* Ba2Co2O5 (C2/c): PBE+U ρ 5.79 g/cm3
* ScCoB2 (Pnma): DFT-r2SCAN ρ 5.20 g/cm3, E_hull (compound itself excluded from the hull) 28 meV atom⁻¹, E_coh per atom 5.95 eV/atom, DOS at EF 0.21 per eV per atom